When W2O2Cl3F3 (space group Pm) is calculated with MACE-MPA-0 (machine-learned potential) (remark: doubtful: it includes the strain energy of another functional's geometry), the enthalpy of mixing ΔH_mix from the Cmcm end members WOF3 and WOCl3 is -74.11 meV atom⁻¹.